* tetragonal Ti$_{8}$AlC$_{4}$ [No. 87], neutral titanium vacancy (VTi) (site 2 of 2), 26-atom cell, from the pure elements: DFT (r2SCAN) defect formation energy 4.8 eV
* monoclinic LaY$_{3}$O$_{6}$ [No. 8]: PET-MAD-S 1.6 (machine-learned potential) bulk modulus 113 GPa
* orthorhombic KPdH(100) slab [No. 63], 8.2 Å film: hybrid DFT (HSE06) surface energy 0.3 J/m²
* trigonal Hf$_{3}$S$_{4}$Se$_{2}$ [No. 157], sheet, 1 layer: rev-vdW-DF2 (remark: doubtful) electron affinity 5.2 eV
* DyAlO$_{3}$ perovskite: SevenNet-0 (machine-learned potential) energy of formation -3.4 eV per atom [observed: formation enthalpy -1794.6 kJ/mol (perovskite, 298 K)]
* orthorhombic PdAl$_{3}$ [No. 62]: hybrid DFT (HSE06) density of states within about 0.4 eV of the Fermi level 0.240 states/eV per atom
* tetragonal Ti$_{2}$WSi$_{2}$ [No. 127]: DFT-PBEsol calculated band gap 0.0 eV
* Pd6Ge2As [P-62m], (10-10) surface, 11.9 Å film: hybrid DFT (HSE06) (remark: doubtful: it includes the strain energy of another functional's geometry) surface energy 1.3 J/m²
* Cd2Hg2Zn4Se7S [Pm]: DFT-PBEsol energy of formation -0.5 eV per atom
* MnCr2GeS6 [R3]: DFT (LDA) (remark: doubtful: the moment doesn't fit the electron count, so bands are partly filled on this k-mesh) largest spin moment on one atom 3.757 μB
* modified-fluorite RuO$_{2}$, substitutional bismuth impurity at the ruthenium site (BiRu), 25% Bi: r²SCAN+rVV10 density of states within about 0.4 eV of the Fermi level 0.568 states/eV per atom
* tetragonal ZrMnPt$_{2}$ [No. 139]: DFT-PBEsol longitudinal speed of sound in a polycrystal 4.617 km/s, transverse speed of sound in a polycrystal 2.403 km/s, elastic Debye temperature 319.6 K
* monoclinic Sr$_{3}$Ga$_{2}$GeSi [No. 5], substitutional zinc impurity at the germanium site (ZnGe), 1 in 5: PET-OMAD-S (machine-learned potential) substitution energy 1.1 eV
* tetragonal VZnGa$_{2}$(100) slab [No. 119], 9.1 Å film: DFT (LDA) net moment 0.1 μB per atom
* rhombohedral BaRhPd$_{2}$Ga$_{4}$(11-20) slab [No. 166], 4.2 Å film: hybrid DFT (HSE06) (remark: doubtful: it includes the strain energy of another functional's geometry) surface energy 1.0 J/m²
* Sc3SeS2 [Immm], (001) surface, 5.6 Å film: DFT (LDA) (remark: doubtful: it includes the strain energy of another functional's geometry) surface energy 1.4 J/m²